First-principles data

Cs2SnBrCl3I2 (space group Fmm2) by r²SCAN → mean distance from Cl to its nearest neighbour 2.478 Å
Fr2NbSeI3Cl2 (space group Cm, monoclinic) by r²SCAN → mean distance from Cl to its nearest neighbour 2.476 Å, mean distance from I to its nearest neighbour 2.848 Å